DFT results

At the hybrid DFT (HSE06) level, MgCd8 (I4/mmm, no. 139) shows a formation energy from the elements of 0.0 eV/atom.
At the TM level, Mg4Zn3CdS8 (C2) shows a theoretical lowest direct band-gap energy E_dir of 2.692 eV.
According to EAM (force field), Ni5Cu3 (Cmmm, no. 65) has a volume of 11 A^3/atom.
At the DFT (r2SCAN) level, CdCrSi4O10 (P4/ncc, no. 130) shows a volume of 13 A^3/atom.
At the DFT-PBEsol level, CrPd3Rh5 (Imm2, no. 44) shows a net magnetization of 0.0 μB/atom.
According to DFT (r2SCAN), ScRh4Ga3 (R-3m, no. 166) has a near-Fermi-level density of states (DOS, window half-width ≈ 0.2 eV) of 0.286 states/eV per atom, a VRH shear modulus G of 80.06 GPa, a VRH-averaged elastic modulus E of 211.2 GPa, a C11 of 302.4 GPa, a C12 of 146.0 GPa and a C13 of 131.9 GPa.
At the DFT-PBEsol level, Cs3SnSb3 (Cm, no. 8) shows a volume of 43 A^3/atom.
At the MACE-MPA-0 (machine-learned potential) level, Be3Mg3SeTe5 (P3m1, no. 156) shows a C44 of 12.03 GPa, a ν (Hill average) of 0.335, an aggregate compressional wave velocity VP of 4.331 km s⁻¹, a transverse sound velocity vt of the polycrystalline aggregate of 2.157 km s⁻¹ and an elastic Debye temperature θD of 239.4 K.
At the hybrid DFT (HSE06) level, SrCrF4 (I4/mcm, no. 140) (AFM, alternating (101) planes) shows a theoretical lowest direct band-gap energy E_dir of 4.739 eV, a maximum local spin moment of 3.715 Bohr magnetons and an energy relative to the FM-initialized state of -0.37 meV per Cr atom.
At the HSEsol level, URuB4 (Cmmm, no. 65) (+2% uniaxial strain parallel to [001]) shows a near-Fermi-level density of states (DOS, window half-width ≈ 0.4 eV) of 0.347 states/eV per atom.
According to DD-RSH-CAM, Mg2GeO4 (I4/mmm, no. 139) has a strong-absorption onset (α = 10 μm⁻¹) of 7.622 eV, a reflectance R at λ = 589 nm of 6.507 %, a real refractive index (589 nm) of 1.685, an absorption index k at 589 nm of 0.000, a real refractive index (193 nm) of 1.897 and an absorption index k at 193 nm of 0.002. When Mg2GeO4 (spinel, Fd-3m) is measured, the refractive index is 1.768 (at 589 nm).
At the PET-MAD-S 1.6 (machine-learned potential) level, AgGa2S3Br (Cm) shows a bulk modulus of 35 GPa.
At the MGGAC level, GeSi4 (Imm2) shows a theoretical band-gap energy of 1.1 eV. When Si0.8Ge0.2 (alloy, amorphous) is measured, the optical gap is 1.62 eV (film, hydrogenated (a-Si1-xGex:H), glow discharge).
According to BEEF-vdW, MnPt4Zn3 (Pmmm) has a near-Fermi-level density of states (DOS, window half-width ≈ 0.2 eV) of 0.260 states/eV per atom, a spin polarisation near the Fermi level of -16.77 % and a maximum local spin moment of 3.886 Bohr magnetons.
According to DFT (r2SCAN), Sn5C4O (Immm, no. 71) (+3% biaxial (001) strain at constant perpendicular cell length) (remark: doubtful) has a strain energy of 27.02 meV/atom.
At the MS2 level, Fr2CuF5 (P4/mmm) shows a maximum local spin moment of 1.143 Bohr magnetons.
According to rSCAN, NiAuSn6 (R-3, no. 148) (remark: doubtful: it includes the strain energy of another functional's geometry) has a formation energy from the elements of 0.0 eV/atom.
At the SCAN level, Ti4TaGe5 (P4/mmm, no. 123) shows a volume of 16 A^3/atom.
According to LDA+SOC, CsKCa2Sb2 (P4mm, no. 99) has a C13 of 15.91 GPa, a C33 of 33.93 GPa, a C44 of 4.47 GPa, a ν (Hill average) of 0.323, an aggregate compressional wave velocity VP of 3.042 km s⁻¹ and a transverse sound velocity vt of the polycrystalline aggregate of 1.557 km s⁻¹.
According to DFT (r2SCAN), MoSbF6 (R-3, no. 148) has a maximum local spin moment of 2.587 Bohr magnetons.
At the DFT-PBEsol level, NbCu7 (Fm-3m) (remark: without LO-TO splitting) shows a top zone-centre optical mode of 269 cm-1.
According to PET-OMat-S (machine-learned potential), GaB2As3 (P6_3mc, no. 186) has a volume of 17 A^3/atom.
According to DFT (r2SCAN), HfTa3 (Fm-3m, no. 225) has a bulk modulus of 173 GPa.
According to PET-OMAD-S (machine-learned potential), Ba2MgAs2 (Ibam, no. 72) has a formation energy from the elements of -1.0 eV/atom.